Computed values

In5AlP4Sb2 (space group Pmm2, no. 25) by r2SCAN → formation energy -0.31 eV/atom
Ru4Co2PdNi (space group Amm2) by LDA (remark: doubtful: it includes the strain energy of another functional's geometry) → formation energy 0.20 eV/atom
NbPt6Sn (space group P4/mmm) by rSCAN (remark: doubtful: it includes the strain energy of another functional's geometry) → formation energy -0.52 eV/atom
ordered Cd0.75Hg0.25Se (space group Pmm2, no. 25) by HSE06 → formation energy -0.64 eV/atom
ScBi3Sb2Te9 (space group P3m1, no. 156) by rev-vdW-DF2 → formation energy -0.35 eV/atom
Sc4Pt2PdNi (space group R-3m, no. 166) by PBEsol → formation energy -0.97 eV/atom
Li2CdSiTe4 (space group P1, no. 1) by SG4 (remark: doubtful: it includes the strain energy of another functional's geometry) → formation energy -0.39 eV/atom
titanite-type CaGe2O5 (space group C2/c, no. 15) by WC (remark: doubtful: it includes the strain energy of another functional's geometry) → formation energy -2.14 eV/atom
Bi2SiN2O2 (space group P-3m1, no. 164) by RPA@r2SCAN → formation energy -0.27 eV/atom
Cr6WSi (space group Pm-3, no. 200) by r2SCAN+rVV10 → formation energy 0.17 eV/atom
ZrTiNi2Ge2 (space group Pmn2_1, no. 31) by SevenNet-0 (machine-learned potential) → formation energy -0.75 eV/atom
MoPt3 (space group I4/mmm) by SevenNet-0 (machine-learned potential) → formation energy -0.33 eV/atom
cubic barium titanate (space group Pm-3m, no. 221) by PBEsol → formation energy -3.22 eV/atom; vs expt.: BaTiO3 (P4mm): formation enthalpy -3.4405 eV/atom (298 K)
YLuIn2O6 (space group P-3m1, no. 164) by HSE06 → formation energy -2.69 eV/atom
TiCoIrPt (space group P4_222, no. 93) by PBEsol → formation energy -0.31 eV/atom
AgCo (space group P4/mmm, no. 123) by LDA (remark: doubtful: it includes the strain energy of another functional's geometry) → formation energy 0.53 eV/atom
Ti2TaNbNi2Al10 (space group I4/mmm, no. 139) by SevenNet-l3i5 (machine-learned potential) → formation energy -0.37 eV/atom
Al4BPAs4 (space group Imm2, no. 44) by PBEsol → formation energy -0.25 eV/atom
MgMnRh2 (space group R-3m, no. 166) by HSE06 → formation energy -0.60 eV/atom
ordered Mg3Ga0.5Al0.5 (space group P4/mmm, no. 123) by HSE06 → formation energy -0.04 eV/atom
carbon diselenide (space group R-3c, no. 167) by LDA (remark: doubtful: it includes the strain energy of another functional's geometry) → formation energy 0.89 eV/atom
D03 Fe3Ge, spin-polarized, FM by PBEsol → formation energy -0.15 eV/atom
Co2NiCu (space group P2_1/m, no. 11) by r2SCAN (remark: doubtful: it includes the strain energy of another functional's geometry) → formation energy 0.08 eV/atom
Pb2Sn2HgS5 (space group Cm, no. 8), Cm-ordered, unlike-pair fraction 38% by PBEsol → formation energy -0.42 eV/atom
Ti2MoSn (space group P4_2/mmc, no. 131) by HSE06 (remark: doubtful: it includes the strain energy of another functional's geometry) → formation energy -0.18 eV/atom
Rb2GeBr2I2 (space group I4/mmm, no. 139) by r2SCAN → formation energy -1.40 eV/atom
HfSnSe2Te2 (space group P3m1, no. 156) by LDA (remark: doubtful: it includes the strain energy of another functional's geometry) → formation energy -0.61 eV/atom
Ta2Re4W (space group C2/m, no. 12) by PBEsol → formation energy -0.08 eV/atom
Mg2AgAu3Zn10 (space group Cm, no. 8) by PET-MAD-S 1.6 (machine-learned potential) → formation energy -0.19 eV/atom
MgZn3S2TeSe (space group Pm, no. 6) by r2SCAN → formation energy -0.94 eV/atom
Ag3InSb2 (space group Cmcm, no. 63) by MS-B86bl (remark: doubtful: it includes the strain energy of another functional's geometry) → formation energy 0.01 eV/atom
Sr4Au6AlGa (space group Fmm2, no. 42) by PBEsol → formation energy -0.66 eV/atom